the transition state of the gas-phase insertion SiH2Cl2 + GeH2 → GeH3SiHCl2, singlet path by ωB97X-D3(BJ) => Si-H distance (breaking bond) 1.64 Å, Mayer bond order (MBO) of the Si–H bond being broken 0.55, Si-Ge distance (forming bond) 2.48 Å, forming-bond Si-Ge Mayer BO 0.67, Ge-H distance (forming bond) 1.80 Å, forming-bond Ge-H Mayer BO 0.40